DFT results

Calculations on Ta2Ca3O3Te4 (P63) with SevenNet-l3i5 (machine-learned potential) yield a volume of 24 A^3/atom.
With DFT-r2SCAN, we obtain for AgNa5As2S8 (Pm) a volume of 26 A^3/atom.